Compound  Space group  Case  Theory  Remark  Result  experimental value
ordered Mg₀.₂Zn₀.₈Rh  P4/mmm  (110) facet, film thickness 8.5 Å  r2SCAN  -  ⟨d_NN⟩ 2.564 Å; vertical distance between the film's topmost and bottommost nuclei 6.786 Å; shortest interatomic contact 2.520 Å  -
K₃Mn₂O₈ (potassium manganese oxide)  R3̄m  V_K⁰ center (6-fold site), supercell size: 26 atoms, reference: pure elements  LDA  doubtful: it includes the strain energy of another functional's geometry  energy of formation 4.49 eV  -
InGa5Te3Se3  -  neutral Se-on-Te antisite (site 1 of 3) in a sheet, 36-atom cell  HISS  -  E_vac − E_CBM 3.36 eV  -
Zr-Nb-Rh compound Zr₆NbRh₅  Immm  -  HISS  -  density of states N(E) averaged over approximately E_F ± 0.4 eV 0.538 states/eV per atom  -
Ga₆PAs₅  C2  -  HSE06  -  calculated width of the largest electronic gap close to E_F 1.575 eV; calculated HOMO-LUMO energy gap ΔE_HL 1.575 eV  -
Fe-Co compound Fe₁₃Co₃  P4/mmm  V_Co⁰ center (site 3 of 3), simulation box of 32 atoms  PBEsol  -  density of states N(E) averaged over approximately E_F ± 0.4 eV 0.890 states/eV per atom; spin polarisation in the vicinity of the Fermi level 14.64 %; total spin moment per cell 69.39 Bohr magnetons; maximum spin magnetic moment on a single atom 2.544 Bohr magnetons  -
ordered TlCl₀.₆Br₀.₄  C2/m  (010) facet, film thickness 8.8 Å  HSE06  -  calculated lowest direct band-gap energy E_dir 3.769 eV  -
InSb₃S₆  P2₁/m  -  rVV10  -  harmonic mean of the directional hole effective masses 1.009 mₑ; isotropic shear modulus μ (Hill approximation) 8.49 GPa; aggregate Young's modulus Y (VRH) 22.78 GPa; Hill-averaged Poisson ratio 0.341  -
Ti₄C₃Bi  R3̄m  (112̄0) facet, film thickness 7.9 Å  HSE12  -  density of states N(E) averaged over approximately E_F ± 0.2 eV 0.335 states/eV per atom  -
Zr-V-Ni-Ga compound ZrVNi₄Ga₂  P4/mmm  -  r2SCAN  -  density of states N(E) averaged over approximately E_F ± 0.4 eV 0.687 states/eV per atom; ΔH_mix relative to VNi₂Ga (Fm3̄m) and ZrNi₂Ga (Fm3̄m) -0.546 meV/atom  -
Ru-Sn compound RuSn₂  I4/mcm  Bi_Ru center, substitution level 1/8  r2SCAN  -  density of states N(E) averaged over approximately E_F ± 0.4 eV 0.489 states/eV per atom  -
Li₂PbMnCl₆ (lithium lead manganese chloride)  R3̄  -  r²SCAN+rVV10  -  harmonic mean of the directional hole effective masses 0.951 mₑ; maximum spin magnetic moment on a single atom 4.546 Bohr magnetons  -
MgNiSi (magnesium nickel silicide)  P4/nmm  Al_Ni center, substitution level 1/8  WC  -  density of states N(E) averaged over approximately E_F ± 0.4 eV 0.459 states/eV per atom  -
Ba2IrCuO6  I4/m  neutral H interstitial, 30-atom cell  r2SCAN  not the ground state  density of states N(E) averaged over approximately E_F ± 0.4 eV 0.175 states/eV per atom; spin polarisation in the vicinity of the Fermi level -53.30 %; total spin moment per cell 11 Bohr magnetons; maximum spin magnetic moment on a single atom 1.280 Bohr magnetons  -
Ni-Co-In compound Ni₄Co₃In₃  P2/m  -  HSE06  -  cell volume per atom 15.7 A^3/atom  -
Mg-La-Ir-Pd compound Mg₃La₃IrPd₂  P6̄2m  (101̄0) facet, film thickness 6.5 Å  r2SCAN  -  work function 2.88 eV  -
YAgAl₄Ge₂ (yttrium silver aluminum germanide)  R3̄m  (112̄0) facet, film thickness 6.3 Å  r2SCAN  -  work function 4.02 eV  -
HfSeTe  P1  V_Hf⁰ center (site 1 of 5), supercell size: 30 atoms, reference: pure elements  r²SCAN+D3(BJ)  doubtful: the cell, or its vacuum, may be too small for this result  energy of formation 5.23 eV  -
Ti-Ta-Mn compound TiTa₂Mn₃  P4/mmm  -  GAM  -  magnetic moment 0.13 μB per atom  -
RhNiCu2Al4  C2  Pt substituting for Ni, 1 in 4  OFR2  -  density of states N(E) averaged over approximately E_F ± 0.4 eV 0.314 states/eV per atom  -
MgSnSi2O6  R3  sheet, 1 layer  rev-vdW-DF2  -  calculated E_gap 3.40 eV  -
KInO2  R-3m  Si substituting for In, 1 in 7  r²SCAN+D3(BJ)  -  substitution energy -0.04 eV  -
CaRh2P2  I4/mmm  Pt substituting for Rh, 1 in 10  PBEsol  -  density of states N(E) averaged over approximately E_F ± 0.4 eV 0.509 states/eV per atom  -
Sr3Sn2O7  Cmcm  Ca substituting for Sr (8-fold site), 1 in 6  r²SCAN+rVV10  -  substitution energy 0.11 eV  -
3R-WS2  R3m  sheet, 1 layer  HSEsol  -  calculated lowest direct band-gap energy E_dir 2.308 eV  bulk WS2 (3R, R3m): smallest direct gap = 2.06 eV (77 K, A exciton transition energy, exciton binding not added)
Ba2CaS3  Immm  -  PET-MAD-S 1.6 (machine-learned potential)  -  isotropic shear modulus μ (Hill approximation) 30.43 GPa; aggregate Young's modulus Y (VRH) 75.58 GPa; Hill-averaged Poisson ratio 0.242; longitudinal wave speed c_L in a polycrystal 4.836 km/s; shear sound speed (polycrystalline) 2.822 km/s; Debye temperature (elastic) 300.7 K  -
Ni-Al compound Ni₄Al  I4/m  (001) facet, film thickness 3.5 Å  PBEsol  -  work function 4.89 eV  -
AgInSe₂ (silver indium selenide)  R3̄m  Zn_In center, substitution level 1/7  PBEsol  -  substitution energy 0.65 eV  -
GaAlAsSb  P3m1  -  PBE0  doubtful  calculated width of the largest electronic gap close to E_F 1.174 eV  -
Cu₃AsS₄  P4̄3m  -  r²SCAN+SOC  -  density of states N(E) averaged over approximately E_F ± 0.4 eV 0.357 states/eV per atom  -
Zr-Ag compound Zr₄Ag₃  I4/mmm  (100) facet, film thickness 8.4 Å  PBEsol  -  density of states N(E) averaged over approximately E_F ± 0.2 eV 1.062 states/eV per atom  -
Na₄Zn₂TiSnS₂Se₆  Cm  -  HSE06  -  ΔH_mix relative to Na₂ZnSnSSe₃ (Cm) and Na₂ZnTiSSe₃ (Cm) 0.551 meV/atom  -